Simulation summary

## monoclinic Mo₂Ir₃Co₃ [Pm], +1.5% [100] uniaxial strain
PBEsol results
density of states within about 0.2 eV of the Fermi level: 0.822 states/eV per atom
spin polarisation near the Fermi level: 6.75 %
largest spin moment on one atom: 0.590 μB
energy relative to the unstrained cell: 3.644 meV/atom
uniaxial stress, positive in tension: 6.047 GPa